Computed values

HfZrO$_{4}$ [Pc], substitutional fluorine impurity at the oxygen site neighboring a substitutional silicon impurity at the hafnium site, polar orthorhombic phase, Hf and Zr in alternate (001) planes, charge 0, spin 1/2, on the O site with 2 Hf and 1 Zr at a mean 2.11 Å, about C1 symmetry, nucleus: Zr with 7 O at 2.10 to 2.29 Å, 3.3 Å from the atom with the most spin / r2SCAN on HSE06 geometries (remark: this charge is never the stable one) / quadrupole interaction constant eQV_zz/h for zirconium-91 18.6 MHz / site spin magnetisation (Voronoi-cell integration) 0.009 electrons
Cu [Fm$\bar{3}$m], solute Ge on the (100) surface, stepped (9 $\bar{1}$ 1) surface without reconstruction, 11.4 Å terraces, step edges parallel to [011] and decorated with Ge adatoms 7.6 Å apart / DFT-PBEsol (remark: converged only to about 0.04 eV) / WF shift vs. the pristine surface 0.03 eV